Simulation summary

Compound & Case & Theory & Remark & O 1s core-level binding energy shift relative to the O average in the defect-free film [eV] \\
\hline
amorphous Ga2O3 & O atom (neighbours Ga at 1.83 Å (which has 4 O), Ga at 1.87 Å (4 O), Ga at 1.92 Å (5 O)), defect-free, quenched sample 2 & r²SCAN ΔSCF & not checked against measurements; a learned potential made the glass & -0.05 \\